DFT results

Within PBE+U, NiZnSi2O6 [C2/c] is found to have a formation energy per atom of -2.55 eV per atom.

Within LAK, AgCdVO4 [Pnma] (-1.2% uniaxial strain along [001]) is found to have a harmonic mean of the directional hole effective masses of 2.823 m_e.

Within PET-OMat-S (machine-learned potential), Pt4AgLiIn2 [P4/mmm] (remark: without LO-TO splitting) is found to have a highest phonon wavenumber at q = 0 (without LO–TO splitting) of 363 cm-1.

Within PBEsol, TiNbGe4 [F222] is found to have a formation energy per atom of -0.48 eV per atom.